Calculations on half-Heusler NbCoGe (temperature: 300, bands: hse06, carriers: holes, doping: 19) with strained cells' stresses (r2SCAN) yield a longitudinal elastic modulus (AMSET input) of 339 GPa.